First-principles data

We ran HSE06 (relaxed in HSE06) + transition-state theory with r2SCAN prefactors on interstitial H in non-crystalline Ga-Zn oxide of metal ratio Ga:Zn = 2:1 (168-atom supercell, sample 6) (remark: a learned potential made the glass; the activation energy is too high, to judge by measurements; the highest saddle's energy is only estimated) and found that its log10 of the defect's diffusivity in cm²/s (at 100 °C, Fermi level at the conduction band minimum, with trapping at charge -1) is -18.7, its log10 of the defect's diffusivity in cm²/s (at 200 °C, Fermi level at the conduction band minimum, with trapping at charge -1) is -15.0, its log10 of the defect's diffusivity in cm²/s (at 300 °C, Fermi level at the conduction band minimum, with trapping at charge -1) is -12.6 and its log10 of the defect's diffusivity in cm²/s (at 400 °C, Fermi level at the conduction band minimum, with trapping at charge -1) is -10.9.

When a boron–boron defect pair (B<sub>Si</sub>–B<sub>Si</sub>) in 4H-SiC (4H polytype, charge -1, spin 1/2, on the hexagonal site of Si and the hexagonal site of Si, about C1 symmetry, nucleus: C with 1 B at 1.79 Å and 3 Si at 1.88 to 1.89 Å, 2.72 Å from the atom with the most spin) is calculated with HSE, the principal ¹³C hyperfine value (smallest in size) is 34.6 MHz, the principal ¹³C hyperfine value (middle in size) is 34.7 MHz, the principal ¹³C hyperfine value (largest in size) is 57.8 MHz and the core-polarization part of the isotropic ¹³C hyperfine coupling is -7.99 MHz.

We ran HSE06 (partly with r2SCAN force constants) + T-matrix and Boltzmann transport on oxygen at the arsenic position in zinc-blende GaAs in No. 216 (defects of charge +1 at 1 × 10²⁰ cm⁻³, no scattering by free electrons or holes) (remark: the same calculation in r2SCAN missed its lab check on dopants that give free carriers; the defect's scattering is probably a little low) and found that its lattice thermal conductivity at 200 K is 31.2 W/(m K), its lattice thermal conductivity at 400 K is 18.7 W/(m K) and its lattice thermal conductivity at 600 K is 13.5 W/(m K).

We ran r2SCAN on r2SCAN+rVV10 geometries on a Si atom (bonded to 2 Ni and Al of the surface) of reacted SiI4 (split into Si (on Al and Ni) and 4 × I (on Al and Ni)) on bare NiAl(110) (coverage 1.08 per nm²) (remark: other products may be lower) and found that its Bader charge of Si (ground state) is -0.02 e, its Bader charge of Si (with the core hole, counting its charge) is -0.67 e and its adsorbate's gain of Bader electrons with the core hole (which overstates the charge transfer) is 1.62.

We ran r2SCAN ΔSCF on an O atom (of a hydroxyl; neighbours Zn at 1.96 Å (which has 4 O), Zn at 2.02 Å (4 O), In at 2.52 Å (5 O); H at 0.963 Å; 0.96 Å from the defect) at interstitial H (charge +1; as a hydroxyl; nearest metals Zn at 2.6 Å, Zn at 2.6 Å and In at 3.1 Å) in a-InGaZnO<sub>4</sub> (low density, 4.75 g/cc) (remark: a learned potential made the glass; without the cell's charged background, about 0.2 eV higher per unit of positive charge) and found that its core-level O 1s binding-energy shift (relative to its element's mean in the defect-free film) is 2.17 eV.

When adsorbed NO on Ni/Si-terminated NiSi(111) is calculated with detailed balance with unit sticking on rev-vdW-DF2 (remark: this method missed its lab check on binding energies), the log10 of the desorption rate constant in s⁻¹ (200 °C) is -12.2, the log10 of the desorption rate constant in s⁻¹ (300 °C) is -7.0 and the log10 of the desorption rate constant in s⁻¹ (400 °C) is -3.4.

We ran ωB97M-V/SMD//B3LYP-D4 on the aqueous cleavage of the Si-O bond of SiH-O at a corner of the cage Si4O6, whose other corners bear H (a cluster model of hydrogen silsesquioxane) by OH⁻ (3 further explicit waters, etchant at 1 mol/L, associative path) (remark: this method missed its lab check) and found that its electronic energy of the reactant complex relative to the separated reactants is -22.4 kJ/mol, its electronic energy of the first intermediate relative to the separated reactants (adduct) is -37.9 kJ/mol, its electronic energy of the second transition state relative to the separated reactants (2 H transfers) is -36.7 kJ/mol, its electronic energy of the second intermediate relative to the separated reactants (adduct) is -108.6 kJ/mol, its electronic energy of the third transition state relative to the separated reactants (Si-O breaks) is -100.7 kJ/mol and its electronic energy of the product complex relative to the separated reactants is -159.6 kJ/mol.

We ran r2SCAN+rVV10 on Bi-substituted m-phase HfO<sub>2</sub> (P21/c) with a Bi cation fraction of 12.5% and a compensating O-vacancy fraction of 3.12% (unstressed, disorder represented by a single Hf<sub>28</sub>Bi<sub>4</sub>O<sub>62</sub> quasirandom cell) (remark: not checked against measurements) and found that its Hill bulk modulus is 188 GPa and its Hill shear modulus is 82 GPa.